Computed values

[DFT-PBEsol] Sn2Ge2Te7Se (P1): average volume per atom = 33.3 Å³ per atom